Calculated properties

Calculations on the Si-Si pair (Si on Ru's site) in Ru (#194) (96-atom host supercell) with PBEsol on rescaled r2SCAN geometries (remark: not checked against measurements; the interaction reaches far, so further shells and periodic images may matter; only an order of magnitude, with no vibrational entropy) yield a log10 of the equilibrium pairing constant (the pairs' concentration over the product of the lone atoms', all per host atom, in dilute solution at 100 °C) of 2.0 and a log10 of the equilibrium pairing constant (the pairs' concentration over the product of the lone atoms', all per host atom, in dilute solution at 400 °C) of 1.6.